According to LDA, the barium zinc oxide BaZnO$_2$ in #62 has a theoretical energy gap of 2.3 eV.
At the HSE06 level, the (001) surface of YNiIn$_2$ intermetallic in #63 (14.5 Å thick film) shows a theoretical energy gap of 0.0 eV.
According to r2SCAN, ordered Mg$_{0.75}$Zn$_{0.25}$O (010) in #8 (4.9 Å thick film) has a theoretical energy gap of 3.0 eV.
According to HSE06, the (11$\bar{2}$0) surface of yttrium gold copper silicide Y$_2$AuCuSi$_2$ in #187 (8.3 Å thick film) has a theoretical energy gap of 0.0 eV.
At the PBEsol level, IrPd$_5$ intermetallic in #38 shows a theoretical energy gap of 0.0 eV.
According to HSE06, BaMnP$_2$Se$_8$ in #147 (remark: doubtful: the gap is so narrow that the bands may be crossed or inverted) has a theoretical energy gap of 0.1 eV.
According to HSEsol+SOC, the barium copper silicide BaCu$_2$Si in #59 has a theoretical energy gap of 0.0 eV.
According to PBEsol, the (100) surface of Cu$_8$In intermetallic in #139 (7.8 Å thick film) has a theoretical energy gap of 0.0 eV.